DFT results

Q: What does r2SCAN+rVV10 give for an F atom (in F3Si; bonded to Si; one of 3 alike) of reacted SiF4 (split into F3Si (on Ge) and F (on Si)) on (100)-oriented Si0.5Ge0.5 with a bare surface (tilted dimers, p(2×2) superstructure) (coverage 0.82 × 10¹⁴ cm⁻²) (remark: one random arrangement of the alloy; other products may be lower)?
A: The F-Si bond distance is 1.58 Å and the z − z(top heavy atom of the adsorbate-free surface) is 2.4 Å.